LC-ωPBE-D3(BJ)/SMD//B3LYP-D4 predicts that Si–Si bond cleavage in the SiGe cluster model SiF₃-Si(SiH₃)(GeH₃)₂ by HF₂⁻ in aqueous solution (3 further explicit waters, etchant at 1 mol/L, associative path) (remark: this method missed its lab check) has a Gibbs energy of TS4 with respect to the separated reactants at 25 °C, step with Si-O bond formation and H transfer of 48.4 kJ mol⁻¹, an Int4 free energy relative to the separate reactants at 25 °C (bond broken, new group on the centre) of 31.7 kJ mol⁻¹, a Gibbs free energy of the fifth transition state (2 H transfers) relative to the separated reactants at 25 °C of 43.7 kJ mol⁻¹ and a G_rel of the product complex (25 °C, reference: infinitely separated reactants) of -120.4 kJ mol⁻¹. DLPNO-CCSD(T)/CBS//B3LYP-D4 plus ωB97M-V/SMD solvation predicts that the aqueous cleavage of the Si-N bond of SiF3-N(CH3)2 (a cluster model of SiCN) by OH⁻ (3 further explicit waters, etchant at 1 mol/L, associative path) (remark: this method missed its lab check; no saddle was found, so a constrained structure stands in for it) has a ΔG(isolated reactants → Si–N cleavage TS4) at 25 °C of -60.8 kJ mol⁻¹. ωB97M-V/C-PCM//B3LYP-D4 predicts that Si–N bond scission by aqueous HF/H₃PO₄ in the SiN_x model cluster Si(NH₂)₂(OH)-N(SiH₃)₂ (3 further explicit waters, etchant at 1 mol/L, its parts already together, associative path) (remark: this method missed its lab check) has a ΔG(isolated reactants → Si–O cleavage TS4) at 25 °C of -41.2 kJ mol⁻¹, a Gibbs free energy of the fourth intermediate (adduct) relative to the separated reactants at 25 °C of -60.3 kJ mol⁻¹, a Gibbs energy of the fifth transition state relative to the separated reactants (Si-O forms, 25 °C) of -40.4 kJ/mol, a ΔG for forming the fifth intermediate, an adduct, from the separate reactants at 25 °C of -65.5 kJ mol⁻¹, a Gibbs energy of the sixth transition state relative to the separated reactants (2 H transfers, 25 °C) of -41.7 kJ/mol and a Gibbs energy at 25 °C of the sixth reaction intermediate (adduct) minus that of the separated reactants of -64.7 kJ mol⁻¹.